DFT results

Compound  Space group  Case  Theory  Remark  Result
InAs (F-43m) with Si on 3.7% of the As sites (6.6×10²⁰ cm⁻³)  -  periodic array of neutral dopants, at the undoped r2SCAN+rVV10 lattice, no spin-orbit coupling  LAK on r²SCAN geometries  not checked against measurements  free-hole-to-acceptor ratio p/N_A 1
WSi2  I4/mmm  C11b structure, in shear on (001) along [100], other stresses relaxed  PBEsol  past the first instability in r2SCAN  shear stress (true) at 24.5% applied shear strain 39.4 GPa; shear stress (true) at 25.5% applied shear strain 39.6 GPa; shear stress (true) at 26.2% applied shear strain 39.3 GPa; shear stress (true) at 27.1% applied shear strain 38.9 GPa; shear stress (true) at 28% applied shear strain 36.8 GPa
uncovered, distorted (100) face of TaN in its cubic phase  -  C atom (bonded to 2 H, C and S) of intact adsorbed EtSH, 0.65 nm⁻² coverage  r²SCAN on r²SCAN+rVV10 geometries  the thin slab distorts; the surface is metastable, as it has a lower form  net Bader charge of the carbon atom in the ground state -0.07 e; Bader charge on C in the core-hole state, including the charge of the hole -1.08 e; adsorbate Bader electron gain in the core-hole state (overstates charge transfer) 0.74
non-crystalline In-Zn oxide of metal composition In:Zn = 1:1  -  O atom (neighbours Zn at 1.95 Å (which has 4 O), Zn at 1.97 Å (4 O), In at 2.10 Å (6 O), In at 2.38 Å (6 O); 2.36 Å from the defect) at interstitial H (charge 0; as H on metal; nearest metals Zn at 1.7 Å, Zn at 1.8 Å, In at 3.0 Å, In at 3.1 Å and Zn at 3.2 Å)  HSE06 on r²SCAN geometries  a learned potential made the glass; the structure isn't a minimum in HSE06; this form is never the stable one in HSE06  local s spin magnetization inside the PAW sphere 0.005 electrons; p spin population ρ_p inside the atom's PAW sphere 0.126 electrons
amorphous InGaZnO₄  -  O atom (bonded to 1 In and 2 Ga; 3.24 Å from the defect) at an O vacancy (charge +2; the missing O was bonded to 2 Ga and 1 Zn; nearest metals Zn at 1.9 Å, Ga at 2.1 Å, Ga at 2.7 Å, In at 3.6 Å and Ga at 3.8 Å)  r2SCAN  such values missed their lab check; a learned potential made the glass; includes a lasting rearrangement of the glass  ¹⁷O quadrupolar coupling constant C_Q 6.33 MHz; quadrupolar asymmetry parameter η_Q 0.12
2H-WS2  P63/mmc  interstitial H, 2H polytype, at the measured lattice, charge 0, Cs symmetry, local vibrational mode: the 2nd highest of 4, a bend or wag of H across its bond to S  r2SCAN  -  change in harmonic wavenumber upon deuteration at the defect's H site -180.1 cm-1; harmonic isotopic frequency ratio ω_H/ω_D (D substituted for the H atom of the defect) 1.375; harmonic isotope shift for ³²S → ³⁴S at an S atom 1.43 Å from the defect's H -0.8 cm-1
SiH3SiH2SiH2 adsorbed on Si-terminated CoSi2(111)  -  -  optB88-vdW//rev-vdW-DF2  the same calculation in rev-vdW-DF2 missed its lab check; a pose with a barely broken bond is lower; some starts fell apart, so it may be short-lived  formation energy relative to SiH₄(g) and H₂(g) -0.97 eV
ordered PbZr₀.₅Ti₀.₅O₃  #160  Zn interstitial (Znᵢ), growth conditions chosen to minimise the dopant's formation energy, Zn chemical potential -0.79 eV referenced to the element  r²SCAN with HSE06 band edges  a lower state may be missing; not checked against measurements  energy of formation for net charge +2 with the electron chemical potential at the VBM -2.41 eV; energy of formation for net charge 0 with the electron chemical potential at the VBM 4.34 eV; formation energy ΔE_f with the Fermi level at the center of the bandgap 1.47 eV